First-principles data

1. reaction Ru(Me-amd)2(CO)2* → Ru(Me-amd)(CO)2* + Me-amd* on Ru(0001) precovered with 13.2 Al per nm², 1.59 nm² cell, Me-amd: N,N'-dimethylacetamidinate: rev-vdW-DF2 (remark: the surface itself rearranges; the search may have missed a lower arrangement of the layer; DFT didn't follow the whole path) Ru-N bond length in the transition state (breaking bond) 2.82 angstrom, magnitude of the TS imaginary frequency with the slab atoms held fixed 44 1/cm, total net Bader charge of the adsorbed species in the TS geometry -2.55 e